r²SCAN predicts that LaScRh2Ga2 (P-3m1) has an energy of formation of -0.92 eV/atom.
HSE predicts that Rb3Au3As2 (No. 166) has a calculated least direct gap of 1.89 eV, a calculated band gap with spin-orbit coupling of 1.61 eV and a calculated least direct gap with spin-orbit coupling of 1.64 eV.
r2SCAN+U predicts that Ca2CrMoO6 (P21/c) has a quadrupole coupling size (Cr) of 12.0 MHz, a highest NQR line (Cr) of 6.01 MHz, a field gradient Vzz (Mo) of 10.9 ×10²¹ V/m², a field gradient's asymmetry (Mo) of 0.10, a quadrupole coupling size (Mo) of 5.78 MHz and a highest NQR line (Mo) of 1.73 MHz.
r²SCAN predicts that ZrPtSi (Pnma) has an absorption of a small sphere in water (400 to 700 nm) of 12 μm²/μm³ and an absorption of a small sphere in water (700 to 1350 nm) of 3.1 μm²/μm³.